Sr2RhPd3Ge4 [P-4m2] | r2SCAN | average volume per atom 19 Å³/atom
LiYAc2S5 [Cmc21] | r2SCAN | average volume per atom 24 Å³/atom
Ba2ZrTcO6 [Fm-3m] | r2SCAN | average volume per atom 14 Å³/atom
AuSn4Sb [Cmcm] | r2SCAN | average volume per atom 26 Å³/atom